Calculated properties

formula, case, method, remark, result
N2H4 on Ir(111) at an initial Cp coverage of 1.9 nm⁻², A = 1.61 nm², rev-vdW-DF2, the layer has a lower arrangement that the search missed, "d(N_ads–Ir_surf), shortest 2.14 Å; N–H bond length in the adsorbate 1.03 Å; N–N bond length in the adsorbate 1.45 Å"
reaction 3/2 Ti(N(CH3)2)2Cl2(g) + 5 Al(C2H5)3(g) → TiAl(s) + 3 Al(N(CH3)2)(C2H5)2(g) + Al(C2H5)2Cl(g) + 1/2 TiCl4(g) + 7/2 C2H4(g) + 7/2 C2H6(g), -, r²SCAN+rVV10//rev-vdW-DF2, "this method missed its lab check, putting depositions too far uphill", ZPE-uncorrected reaction energy (electronic energies only) 0.80 eV; Gibbs free energy of reaction at 200 °C and 1 bar partial pressure of each gas -2.08 eV; Gibbs free energy of reaction at 300 °C and 1 bar partial pressure of each gas -2.65 eV; Gibbs free energy of reaction at 400 °C and 1 bar partial pressure of each gas -3.20 eV
"thermal ALD of NiAl on Al-terminated NiAl(100) from Ni(tmeda)Cl2, then AlCl3, then H2", "doses: 10 Pa for 2 s then 100 Pa for 10 s then 100 Pa for 10 s, with 5 s purges, tmeda: tetramethylethylenediamine", a mean-field microkinetic model on r²SCAN+rVV10//rev-vdW-DF2 (worse than guessing on published processes), "this model missed its lab check; growth from the precursor alone may be false; the precursor already loosens a ligand as it lands; the model has no sink for the precursor's carbon, so any that stays limits growth; the precursor may be bound too weakly, as this method favours another spin; self-limited growth, off the film's composition; the amount may depend on the film's assumed reach", net Al growth per cycle at 400 °C 0.83 atoms/nm²; net Ni growth per cycle at 400 °C 5.0 atoms/nm²
gas-phase dissociative ionization e⁻ + MnCp(CO)2(NH3) → MnCp(CO)2⁺ + NH3 + 2 e⁻, -, r²SCAN-D4//ωB97X-D3(BJ), not checked against measurements; a ground state's spin is unsure, thermochemical threshold E_th(0 K) 8.32 eV